Si0.5Ge0.5(100)-(2×1), with one H on each dimer atom, then modified (added HF: 1.6 per nm²), recoil ejection of GeH2 from the surface, kick along the outward normal to the group GeH2 as a whole, which has 1 Ge-Ge and 1 Ge-Si bonds to the surface and whose Ge lies 1.34 Å below the highest atom, 1.22 nm² cell at 0 K, one trajectory after a recoil of 5.498 eV by r2SCAN molecular dynamics => atomic-sphere magnetic moment of the GeH2 group at t = 14.8 fs 0.00 Bohr magnetons, atomic-sphere magnetic moment of the GeH2 group at t = 29.8 fs 0.00 Bohr magnetons, atomic-sphere magnetic moment of the GeH2 group at t = 49.3 fs 0.00 Bohr magnetons, atomic-sphere magnetic moment of the GeH2 group at t = 80.8 fs 0.00 Bohr magnetons, atomic-sphere magnetic moment of the GeH2 group at t = 131.8 fs 0.00 Bohr magnetons